Formula; System; Method; Remark; ΔEr (each adsorbed species calculated separately) [eV]
elementary step CH3* → CH2* + H* over Ir(211) in the presence of 8.2 preadsorbed CH3 species per nm²; 1.09 nm² cell; optB88-vdW//rev-vdW-DF2; "not checked against measurements; the layer rearranges into a higher form than its reference, and a lower one may exist"; 0.04